- Σ5(310) Mo GB with C_i at site 3: PET-MAD (a learned potential) segregation energy per defect -2.15 eV, excess volume 0.377 Å
- Ru (11-22) grain boundary with S at interstitial site 2: r2SCAN (relaxing) segregation energy per defect 0.0778 eV, boundary energy 0.844 J/m², excess volume 0.867 Å